First-principles data

compound, symmetry, system, theory, result
CdSbO2F, "P2_1/m, #11", -, DFT-r2SCAN, shear modulus μ 16 GPa; elastic modulus (E) 44 GPa
Gd2Rh4CdPb, P4/mmm, -, DFT-r2SCAN, cell volume per atom 18.5 Å³/atom
Hf3Nb2Ga4, "P6_3/mcm, #193", -, DFT-r2SCAN, cell volume per atom 17.7 Å³/atom
Ni6Sn2Si, "P-62m, #189", -, DFT-r2SCAN, volumetric mass density 8.67 g/cm^3; formation energy ΔE_cp relative to the most competing phases 86 meV atom⁻¹; crystal binding energy relative to isolated atoms 4.57 eV per atom; DOS(E_F) 0.26 per eV per atom
Na5Fe4O8, "P1, #1", -, DFT-r2SCAN, largest local moment 3.55 μB; magnetic polarization J 0.05 T; min(E_non-FM) − E_FM -246 meV per magnetic atom
Rb3TlH6, P21/c, -, DFT-r2SCAN, volumetric mass density 3.88 g/cm^3; crystal binding energy relative to isolated atoms 1.82 eV per atom
YbCuBi, "P6_3mc, #186", -, DFT-r2SCAN, formation enthalpy -0.55 eV per atom
Na3Zn2SbO6, C2/m, -, DFT-r2SCAN, net magnetic moment μ 0.00 μ_B/atom
Li3Ni2Si2, R-3m, no spin, DFT-r2SCAN, volumetric mass density 3.48 g/cm^3; crystal binding energy relative to isolated atoms 3.72 eV per atom; DOS(E_F) 0.284 per eV per atom
CaScGeH, P-6m2, -, DFT-PBE, cell volume per atom 19.5 Å³/atom
Lu3Pt5Al6, "Immm, #71", compare: mixture, DFT-PBE, DFT-PBE atomic volume 17.51 Å³/atom; energy of formation calculated with the PBE functional -1.094 eV per atom
K8Li8Cd3S11, "R3m, #160", -, r2SCAN+rVV10, volumetric mass density 2.59 g/cm^3; formation energy ΔE_cp relative to the most competing phases 33 meV atom⁻¹; crystal binding energy relative to isolated atoms 3.24 eV per atom